[transition-state theory on RPBE with PBEsol's prefactor] isolated Ni adatom on Rh(111) under 3% biaxial compressive strain (remark: not checked against measurements; functionals disagree on its spin; only a scale, as the barrier is under 3 kT): rate per path of hopping in the easiest direction (400 °C) = 2.1e+11 s⁻¹
[r2SCAN-D4/SMD//B3LYP-D4 with 12 explicit outer waters] formation of [In(C2O4)(H2O)4]⁺(aq) from [In(C2HO4)(H2O)5]²⁺(aq) with release of H⁺ and H2O into solution, ligand, in any protonation state: oxalate (remark: the same calculation in ωB97M-V/SMD missed its lab check; the method's mean absolute error on like measurements is 2.6 log units): pKa at 25 °C = -5.7
[r2SCAN + T-matrix and Boltzmann transport] ZnInGaO4 in R3m, Ge dopant on an In site, ordered model, q = +1, n_def = 1×10²⁰ cm⁻³, without phonon-carrier scattering (remark: this method missed its lab check on dopants that give free carriers; the defect's scattering is probably a little low; the real, disordered material conducts heat much less well): mean phonon-defect scattering rate from the force-constant change alone (0.5 THz) = 0.0049 ns⁻¹
[RPBE//rev-vdW-DF2] the reaction Ni(CH2CHCH2)2* → Ni(CH2CHCH2)(CH2CHCH)* + H* on Al/Ni-terminated NiAl(110) precovered with 12.8 Al per nm², 0.94 nm² cell (remark: the surface itself rearranges; it binds differently on the clean surface): energy of the transition state less that on the clean surface, both relative to the gas = -1.16 eV
[HSE06-D3(BJ)//r2SCAN+rVV10 with a ωB97M-V cluster correction] Ge(100)-(2×1) surface with every surface dimer terminated by one Br per atom, etch step (*Ge)2(*GeBr)GeBr + Br(g) → Ge-Br-Ge, with the radical bridging the two atoms whose bond has parted (Br• breaking the Ge-Ge dimer bond), 1.28 nm² slab cell (remark: r2SCAN+rVV10 missed its lab check on barriers; a barrierless path may exist; semilocal DFT tends to lower or remove radicals' barriers; the saddle may be that of another motion; without the halogen atom's spin-orbit coupling): transition-state energy (relative to the separated reactants) = -0.03 eV
[B3LYP-D4/C-PCM] the first transition state in the aqueous cleavage of the Si-N bond of Si(OH)3-N(CH3)SiH3 (a cluster model of SiCN) by F⁻, 3 further explicit waters, etchant at 1 mol/L, associative path; at this point: Si-F forms: Si-N distance (bond to the leaving group) = 1.733 Å, magnitude of the imaginary frequency = 120 cm-1, Si-F distance (forming bond) = 2.147 Å, angle between the forming bond and the bond to the leaving group = 78 degrees
[PBEsol] Er:HfO2 in the antipolar Pbca phase, 6.25 cation% Er, with compensating V_O on 1.56% of O sites, +2% biaxial strain relative to the polar phase's (111) plane, lowest-energy orientation for this phase, one Hf30Er2O63 SQS cell (remark: not checked against measurements): energy relative to the polar Pca21 film = -7.6 meV per formula unit
[PBEsol (partly with r2SCAN force constants) + T-matrix and Boltzmann transport] 4H-SiC, K dopant on a C site, 4H polytype, hexagonal carbon site, q = +1, 2 unpaired spins, without phonon-carrier scattering, orientation-averaged (remark: the same calculation in r2SCAN missed its lab check on dopants that give free carriers; the defect's scattering is probably a little low; leaves out scattering by the defect's spin or reorientation; from a small supercell, whose images affect the defect strongly; sensitive to a small gap between the defect's levels): lattice thermal conductivity at 300 K (1e17 defects/cm³) = 422 W/(m K), lattice thermal conductivity at 300 K (1e18 defects/cm³) = 401 W/(m K), lattice thermal conductivity at 300 K (1e19 defects/cm³) = 312 W/(m K), lattice thermal conductivity at 300 K (1e20 defects/cm³) = 142 W/(m K)